hybrid DFT (HSE06) gives F-decorated O vacancy near the interface of amorphous Al2O3 on amorphous SiO2 (0.6 Å deep in a-Al2O3, measured from interface 1) (remark: one site in one model; one charge is only metastable; the glass itself may hold the carrier; includes a wider rearrangement of the stack; an unsure charge correction; this method missed its lab check) a +1/0 trap level above the valence band edge of amorphous Al2O3 of 5.61 eV.